DFT results

Within DFT-PBEsol, the (110) surface of Ga3NiCo2 (P4/mmm, #123) (t_film = 7.9 Å) is found to have a surface energy γ of 1.65 J m-2. The (110) surface of Ag2PtBa4 (C2/m, #12) (t_film = 13.5 Å) was studied in hybrid DFT (HSE06) (remark: doubtful: it includes the strain energy of another functional's geometry), where its surface energy γ equals 0.49 J m-2. The (010) surface of GaRbP (C2/m, #12) (t_film = 9.9 Å) was studied in hybrid DFT (HSE06), where its surface energy γ equals 0.35 J m-2. Within hybrid DFT (HSE06), the (101) surface of Rh2NiGa3 (P4/mmm) (11.3 Å film) (remark: doubtful: it includes the strain energy of another functional's geometry) is found to have a surface energy γ of 1.91 J m-2. Within DFT (r2SCAN), the (001) surface of CrMo4W4 (Fmmm, #69) (t_film = 13.2 Å) is found to have a surface energy γ of 3.16 J m-2. Within DFT-PBEsol, the (010) surface of BiInS2 (P2_1/m, #11) (t_film = 11.1 Å) is found to have a surface energy γ of 0.33 J m-2. The (100) surface of Cr2La2CSi2 (I4/mmm, #139) (t_film = 7.9 Å) was studied in hybrid DFT (HSE06) (remark: doubtful: it includes the strain energy of another functional's geometry), where its surface energy γ equals 0.67 J m-2. Within hybrid DFT (HSE06), the (11-20) surface of Cu3NiSr2Si2 (P3m1, #156) (t_film = 4.1 Å) (remark: doubtful: it includes the strain energy of another functional's geometry) is found to have a surface energy γ of 1.02 J m-2. The (010) surface of La2Ru2Ga2C (C2/m) (10.6 Å film) was studied in r2SCAN+SOC (remark: doubtful: it includes the strain energy of another functional's geometry), where its surface energy γ equals 1.67 J m-2. The (110) surface of Ag2YLa (Fm-3m, #225) (t_film = 10.4 Å) was studied in PET-MAD-S 1.6 (machine-learned potential), where its surface energy γ equals 0.88 J m-2. The (100) surface of Li2RbF3 (I4/mmm, #139) (t_film = 7.7 Å) was studied in DFT (r2SCAN), where its surface energy γ equals 0.48 J m-2. Within MEAM (force field), the (100) surface of Co2Fe3Mn (Cmmm, #65) (t_film = 7.9 Å) is found to have a surface energy γ of 2.23 J m-2.